Simulation summary

Formula	Case	Method	Remark	lg(k_des/s⁻¹) at T = 200 °C	lg(k_des/s⁻¹) at T = 300 °C	lg(k_des/s⁻¹) at T = 400 °C
SiBr4/MoSi2(110) (tetragonal phase, Mo/Si-terminated)	-	detailed balance with unit sticking on optB88-vdW//rev-vdW-DF2	the same calculation in rev-vdW-DF2 missed its lab check on binding energies	-10.3	-5.8	-2.6
adsorbed Cl atom on Ru(0001)	-	detailed balance with unit sticking on RPBE//rev-vdW-DF2	the same calculation in rev-vdW-DF2 missed its lab check on binding energies	-21.2	-15.0	-10.6
SiH3N(CH3)2 adsorbed on Mo(111)	-	detailed balance with unit sticking on optB88-vdW//rev-vdW-DF2	the same calculation in rev-vdW-DF2 missed its lab check on binding energies; some starts fell apart, so it may be short-lived	-5.8	-1.6	1.2
Ir(MeCp)(cod) adsorbed on Ir(111)	cod: 1,5-cyclooctadiene	detailed balance with unit sticking on rev-vdW-DF2	this method missed its lab check on binding energies	4.1	6.5	8.2
NO adsorbed on Rh(111)	-	detailed balance with unit sticking on rev-vdW-DF2	this method missed its lab check on binding energies	-11.1	-6.3	-2.9